{"compound": "MgTiO3", "space_group": "R32", "system": "R32 order with 12% unlike pairs", "method": "rSCAN", "remark": "doubtful: it includes the strain energy of another functional's geometry", "energy difference ΔE with respect to the R-3 arrangement having 25% dissimilar-atom pairs [meV atom⁻¹]": 189.0}
{"compound": "NiGeO3", "space_group": "R-3", "system": "ordered, space group R-3, 62% unlike pairs", "method": "vdW-DF-C09", "remark": "not the ground state; doubtful: it includes the strain energy of another functional's geometry", "energy difference ΔE with respect to the R-3 arrangement having 25% dissimilar-atom pairs [meV atom⁻¹]": 116.4}